Computed values

Task: estimate the r2SCAN on HSE06 geometries result for a defect pair of a missing gallium atom and substitutional silicon on the gallium site in wurtzite gallium nitride in #186 (charge +1, spin 3/2, about C1 symmetry, nucleus: Ga with 4 N at 1.93 to 1.94 Å, 1.94 Å from the atom with the most spin) (remark: a state with opposed spins is lower; the ground state is unsure).
Answer: quadrupole coupling eQVzz/h of ⁶⁹Ga 9.81 MHz and net spin on the atom (in its Voronoi cell) -0.004 electrons